DFT results

Q: What does harmonic transition-state theory on RPBE//rev-vdW-DF2 give for the reaction C2* → 2 C* on Si-terminated hexagonal MoSi2(10-11) (remark: the surface itself rearranges; a lower path, on which other bonds change too, may exist)?
A: The log10 of the rate constant of the forward reaction in s⁻¹ at 200 °C is -7.9, the log10 of the rate constant of the forward reaction in s⁻¹ at 300 °C is -4.2, the log10 of the rate constant of the forward reaction in s⁻¹ at 400 °C is -1.5 and the base-10 logarithm of the per-site reverse rate constant in s⁻¹ at 300 °C and unit coverages is -9.7.

Q: What does harmonic transition-state theory on r2SCAN+rVV10//rev-vdW-DF2 give for the reaction MoCp2Cl2* + Si* → MoCp2Cl* + SiCl* on Mo(110) (remark: the same calculation in rev-vdW-DF2 missed its lab check on barriers; the barrier may be too low, as DFT didn't follow the whole path; the barrier may be far too high, as the path may not begin at the reactant's lowest pose)?
A: The log₁₀(k_1/s⁻¹), forward step, per site with θ = 1 for each adsorbed reactant, T = 200 °C is -1.9, the log₁₀(k_1/s⁻¹), forward step, per site with θ = 1 for each adsorbed reactant, T = 300 °C is 0.7, the log₁₀(k_1/s⁻¹), forward step, per site with θ = 1 for each adsorbed reactant, T = 400 °C is 2.6 and the base-10 logarithm of the per-site reverse rate constant in s⁻¹ at 300 °C and unit coverages is -21.9.

Task: estimate the harmonic transition-state theory on RPBE//rev-vdW-DF2 result for BH3* dissociation to BH2* + H* at the (10-15) surface of ruthenium.
Answer: log10 of the rate constant of the forward reaction in s⁻¹ at 200 °C 12.9, log10 of the rate constant of the forward reaction in s⁻¹ at 300 °C 12.9, log10 of the rate constant of the forward reaction in s⁻¹ at 400 °C 13.0, base-10 logarithm of the per-site reverse rate constant in s⁻¹ at 300 °C and unit coverages 8.2 and log10 of the fraction of gas-phase collisions with the surface that lead to reaction at 300 °C 0.0

Q: What does harmonic transition-state theory on r2SCAN+rVV10//rev-vdW-DF2 give for scission of HI* to H* + I* on MnP-structured RhSi(011) with Si termination (axes b < a < c) (remark: the same calculation in rev-vdW-DF2 missed its lab check on barriers; the saddle is mainly another motion than the bond's breaking)?
A: The log10 of the rate constant of the forward reaction in s⁻¹ at 200 °C is 11.0, the log10 of the rate constant of the forward reaction in s⁻¹ at 300 °C is 11.4, the log10 of the rate constant of the forward reaction in s⁻¹ at 400 °C is 11.6, the base-10 logarithm of the per-site reverse rate constant in s⁻¹ at 300 °C and unit coverages is 0.3 and the log10 of the fraction of gas-phase collisions with the surface that lead to reaction at 300 °C is -0.1.

Q: What does harmonic transition-state theory on RPBE//rev-vdW-DF2 give for cleavage of chlorine from surface-bound SiHCl2, with SiHCl and Cl both staying adsorbed, on C54-TiSi2(111) terminated by silicon?
A: The log10 of the rate constant of the forward reaction in s⁻¹ at 200 °C is 11.5, the log10 of the rate constant of the forward reaction in s⁻¹ at 300 °C is 11.7, the log10 of the rate constant of the forward reaction in s⁻¹ at 400 °C is 11.8 and the base-10 logarithm of the per-site reverse rate constant in s⁻¹ at 300 °C and unit coverages is 10.7.

Task: estimate the harmonic transition-state theory on RPBE//rev-vdW-DF2 result for the reaction CoH(tmeda)Cl* → Co(tmeda)Cl* + H* on Al/Co-terminated CoAl(110) (tmeda: tetramethylethylenediamine) (remark: the program warned about an electronic state).
Answer: log10 of the rate constant of the forward reaction in s⁻¹ at 200 °C 9.7, log10 of the rate constant of the forward reaction in s⁻¹ at 300 °C 10.3 and log10 of the rate constant of the forward reaction in s⁻¹ at 400 °C 10.7

Task: estimate the harmonic transition-state theory on RPBE//rev-vdW-DF2 result for the reaction cyclo[C(CH2CH3)(Si)CHCHCHCH]* → (EtCp)* + Si* on Ni/Si-terminated NiSi(111).
Answer: log10 of the rate constant of the forward reaction in s⁻¹ at 200 °C 12.6, log10 of the rate constant of the forward reaction in s⁻¹ at 300 °C 12.8, log10 of the rate constant of the forward reaction in s⁻¹ at 400 °C 13.0 and base-10 logarithm of the per-site reverse rate constant in s⁻¹ at 300 °C and unit coverages 6.3

Task: estimate the harmonic transition-state theory on rev-vdW-DF2 result for the dissociation of adsorbed Al(CH3)2ClI into adsorbed Al(CH3)ClI and CH3 on the Al-terminated Al3Ti(110) surface (remark: this method missed its lab check on barriers; further bonds break past the saddle).
Answer: log10 of the rate constant of the forward reaction in s⁻¹ at 200 °C 1.8, log10 of the rate constant of the forward reaction in s⁻¹ at 300 °C 3.8, log10 of the rate constant of the forward reaction in s⁻¹ at 400 °C 5.3 and base-10 logarithm of the per-site reverse rate constant in s⁻¹ at 300 °C and unit coverages 0.3

Q: What does harmonic transition-state theory on optB88-vdW//rev-vdW-DF2 give for the reaction Ni(acac)* → Ni(CH3C(O)CHC(CH2)O)* + H* on Si-terminated NiSi2(111) (acac: acetylacetonate) (remark: the same calculation in rev-vdW-DF2 missed its lab check on barriers; the barrier may be far too high, as the path may not begin at the reactant's lowest pose)?
A: The log10 of the rate constant of the forward reaction in s⁻¹ at 200 °C is 0.4, the log10 of the rate constant of the forward reaction in s⁻¹ at 300 °C is 2.6, the log10 of the rate constant of the forward reaction in s⁻¹ at 400 °C is 4.2 and the base-10 logarithm of the per-site reverse rate constant in s⁻¹ at 300 °C and unit coverages is 1.5.

Q: What does harmonic transition-state theory on r2SCAN+rVV10//rev-vdW-DF2 give for the reaction Ir(Me-amd)* + H* → Ir* + HMe-amd* on Ir(111) (HMe-amd: N,N'-dimethylacetamidine, Me-amd: N,N'-dimethylacetamidinate) (remark: the same calculation in rev-vdW-DF2 missed its lab check on barriers; the saddle is only one stage's, and another may be higher; DFT didn't follow the whole path)?
A: The log₁₀(k_1/s⁻¹), forward step, per site with θ = 1 for each adsorbed reactant, T = 200 °C is -3.5, the log₁₀(k_1/s⁻¹), forward step, per site with θ = 1 for each adsorbed reactant, T = 300 °C is -1.0, the log₁₀(k_1/s⁻¹), forward step, per site with θ = 1 for each adsorbed reactant, T = 400 °C is 0.8 and the base-10 logarithm of the per-site reverse rate constant in s⁻¹ at 300 °C and unit coverages is 6.6.

Q: What does harmonic transition-state theory on rev-vdW-DF2 give for HCHO* dissociation to HCO* + H* at the (211) surface of rhodium (remark: this method missed its lab check on barriers)?
A: The log10 of the rate constant of the forward reaction in s⁻¹ at 200 °C is 11.9, the log10 of the rate constant of the forward reaction in s⁻¹ at 300 °C is 12.1, the log10 of the rate constant of the forward reaction in s⁻¹ at 400 °C is 12.3, the base-10 logarithm of the per-site reverse rate constant in s⁻¹ at 300 °C and unit coverages is 7.5 and the log10 of the fraction of gas-phase collisions with the surface that lead to reaction at 300 °C is 0.0.

Task: estimate the harmonic transition-state theory on r2SCAN+rVV10//rev-vdW-DF2 result for the dissociation of adsorbed CHNH2 into adsorbed NH2 and CH on the Si-terminated NbSi2(10-12) surface (remark: the same calculation in rev-vdW-DF2 missed its lab check on barriers; the surface itself rearranges).
Answer: log10 of the rate constant of the forward reaction in s⁻¹ at 200 °C 3.8, log10 of the rate constant of the forward reaction in s⁻¹ at 300 °C 5.5 and log10 of the rate constant of the forward reaction in s⁻¹ at 400 °C 6.7

Task: estimate the harmonic transition-state theory on RPBE//rev-vdW-DF2 result for the reaction CH3N(CH2)CH2C(CH3)(O)O* → CH3N(CH2)CH2* + CH3C(O)O* on Cu(111).
Answer: log10 of the rate constant of the forward reaction in s⁻¹ at 200 °C 10.6, log10 of the rate constant of the forward reaction in s⁻¹ at 300 °C 11.2, log10 of the rate constant of the forward reaction in s⁻¹ at 400 °C 11.7 and base-10 logarithm of the per-site reverse rate constant in s⁻¹ at 300 °C and unit coverages 1.0

Q: What does harmonic transition-state theory on rev-vdW-DF2 give for the reaction Ti(CH3CH(CH3)O)(NH2)* → Ti(CH3CH(CH3)O)(NH)* + H* on N/Ti-terminated TiN(100) (remark: this method missed its lab check on barriers; the barrier may be too low, as DFT didn't follow the whole path)?
A: The log10 of the rate constant of the forward reaction in s⁻¹ at 200 °C is 5.5, the log10 of the rate constant of the forward reaction in s⁻¹ at 300 °C is 6.8, the log10 of the rate constant of the forward reaction in s⁻¹ at 400 °C is 7.7 and the base-10 logarithm of the per-site reverse rate constant in s⁻¹ at 300 °C and unit coverages is 11.7.

Task: estimate the harmonic transition-state theory on r2SCAN+rVV10//rev-vdW-DF2 result for the surface reaction COOH(a) → CO2(a) + H(a) on the N termination of ε-TaN(10-11) (remark: the same calculation in rev-vdW-DF2 missed its lab check on barriers).
Answer: log10 of the rate constant of the forward reaction in s⁻¹ at 200 °C 10.5, log10 of the rate constant of the forward reaction in s⁻¹ at 300 °C 10.9, log10 of the rate constant of the forward reaction in s⁻¹ at 400 °C 11.2 and base-10 logarithm of the per-site reverse rate constant in s⁻¹ at 300 °C and unit coverages -0.5

Task: estimate the harmonic transition-state theory on rev-vdW-DF2 result for the reaction AlH3(N(CH3)3)* → AlH2(N(CH3)3)* + H* on Al-terminated RuAl(100) precovered with 14.9 Al per nm² (periodic surface cell of 1.07 square nanometres) (remark: this method missed its lab check on clean surfaces' barriers; a bond is so stretched that an adsorbate may be little more than its pieces; an adsorbed state may be short-lived; the layer is metastable; may be too fast, as any rise to the separated fragments isn't counted).
Answer: log10 of the rate constant of the forward reaction in s⁻¹ at 200 °C 10.9, log10 of the rate constant of the forward reaction in s⁻¹ at 300 °C 11.0 and log10 of the rate constant of the forward reaction in s⁻¹ at 400 °C 11.1

Q: What does harmonic transition-state theory on RPBE//rev-vdW-DF2 give for the reaction SiClF3* → SiClF2* + F* on Ni-terminated δ-Ni2Si(100) (axes b < a < c) (remark: DFT didn't follow the whole path; the reactant is unbound in this method, so this means little)?
A: The log10 of the rate constant of the forward reaction in s⁻¹ at 200 °C is 1.2, the log10 of the rate constant of the forward reaction in s⁻¹ at 300 °C is 3.1 and the log10 of the rate constant of the forward reaction in s⁻¹ at 400 °C is 4.4.